{"compound": "BaZrO3", "space_group": "R-3c", "system": "(10-10) surface, 5.1 Å film", "method": "PBEsol", "IP [eV]": 4.35}
{"compound": "MgSe2", "space_group": "C2/m, no. 12", "system": "(010) face, 8.9-Å-thick slab", "method": "PBEsol", "IP [eV]": 4.94}